First-principles data

Crystal & Space group & System & Functional & Remark & ΔP_min, lowest principal value of the transition-state elastic dipole tensor less the orientational average of the ground-state one (P > 0 for expansion) [eV] & Middle principal value of the elastic dipole difference between the transition state and the orientational average of the ground state, positive for expansion [eV] & max. principal value of the migration dipole tensor, transition state minus orientational average of the ground state (> 0 for expansion) [eV] \\
\hline
MnP-type NiSi & Pnma & As migration by the vacancy mechanism, path: the lowest for long-range travel along one line, on Si's site, paired with a vacancy of Si & RPBE & not checked against measurements & 2.0 & 4.9 & 8.4 \\
beta-Si₃N₄ & - & interstitial carbon diffusion, path: the lowest for long-range travel along one line, charge -2 & GGA-PBEsol & not checked against measurements & -16.0 & -2.0 & 10.6 \\
diamond-cubic Ge & Fd-3m & Cl migration by the interstitial mechanism, path: the lowest for long-range travel, charge +1 & DD-r2SCAN & a rival form or path lies close; the same calculation in r2SCAN missed its lab check & -2.5 & -1.7 & 9.1 \\
β-Ga2O3 & C2/m & Pd migration by the interstitial mechanism, path: the lowest for long-range travel along one line, charge +2 & r²SCAN & a rival form or path lies close; not checked against measurements & -5.1 & 2.2 & 10.5 \\
4H-SiC & - & interstitial gallium diffusion, path: the lowest for long-range travel within one plane, charge +3 & GGA-PBEsol & a rival form or path lies close; not checked against measurements & -5.5 & -0.2 & 12.2 \\
baddeleyite-type HfO₂ & - & fluorine–vacancy pair moving on the oxygen sublattice, path: the lowest for long-range travel within one plane, charge +3 & r²SCAN & the pair may not be bound; a rival form or path lies close; not checked against measurements & -8.7 & -1.8 & 1.9 \\
C & Fd-3m & H migration by the interstitial mechanism, path: the lowest for long-range travel, charge +1 & HSE & the same calculation in r2SCAN missed its lab check & -4.2 & -2.2 & 0.0 \\
zinc-blende Si₀.₅Ge₀.₅ & - & interstitial helium diffusion, an ordered alloy, path: the lowest for long-range travel, charge 0 & GGA-PBEsol & a rival form or path lies close; not checked against measurements & -2.4 & 3.0 & 3.0 \\
Si-I & - & germanium–vacancy pair moving on the silicon sublattice, path: the lowest for long-range travel, charge 0 & HSE & a rival form or path lies close; the same calculation in r2SCAN missed its lab check & -13.7 & 3.9 & 4.3 \\
low quartz (SiO₂) & - & interstitial iron diffusion, path: the lowest for long-range travel along one line, charge +2 & DD-r2SCAN & the supercell may bias an open shell's anisotropy; not checked against measurements & -2.8 & 0.9 & 1.9 \\
theta-TaN & - & oxygen–vacancy pair moving on the nitrogen sublattice, path: the lowest for long-range travel within one plane & GGA-PBEsol & a rival form or path lies close; not checked against measurements & -0.6 & 4.2 & 12.3 \\
rutile GeO₂ & P4₂/mnm & interstitial gallium diffusion, path: the lowest for long-range travel along one line, charge +3 & r²SCAN & a rival form or path lies close; not checked against measurements & -9.9 & 1.0 & 1.0 \\
bixbyite In2O3 & Ia-3 & Ca migration by the interstitial mechanism, path: the lowest for long-range travel, charge +2 & GGA-PBEsol & not checked against measurements & -3.0 & 6.5 & 14.2 \\
cubic Ta & Im-3m & ruthenium–vacancy pair moving on the tantalum sublattice, path: the lowest for long-range travel & RPBE & the same calculation in PBEsol missed its lab check & 1.3 & 2.8 & 2.8 \\
face-centered cubic Au & - & interstitial fluorine diffusion, path: the lowest for long-range travel & GGA-PBEsol & this method missed its lab check & -2.2 & 0.2 & 0.2 \\
Ni & Fm-3m & Al migration by the vacancy mechanism, path: the lowest for long-range travel, on Ni's site, paired with a vacancy of Ni & RPBE & a rival form or path lies close; this method missed its lab check & -1.0 & -0.1 & 7.4 \\